Crystal & Space group & Case & Theory & Remark & Result \\
\hline
ordered ZnS0.6Se0.4 & R3m & - & GGA-PBEsol & - & volume per atom 20.5 Å3/atom \\
CaCuOS & Pmmm & - & PBE+D4 & - & formation enthalpy -1.23 eV per atom \\
HfGeN2 & C2/m & - & GGA-PBEsol & - & formation enthalpy -0.89 eV per atom \\
Fe5B2Si & I4/mcm & (001) in-plane biaxial strain of -2.4% & GGA-PBE & doubtful & energy relative to the unstrained structure 11.90 meV per atom \\